Task: estimate the r2SCAN on HSE06 geometries result for Si on N's site in beta-Si3N4 (space group P63/m) (charge 0, spin 1/2, on the N site with 3 Si at a mean 1.73 Å, about C3h symmetry, nucleus: N with 3 Si at 1.71 to 1.74 Å, 3.04 Å from the atom with the most spin, mean of 6 alike) (remark: this charge is never the stable one; in a test radical the isotropic part was over 25% off the all-electron value).
Answer: isotropic ¹⁴N hfcc 5.26 MHz and b(¹⁴N) in A∥ = a + 2b 0.81 MHz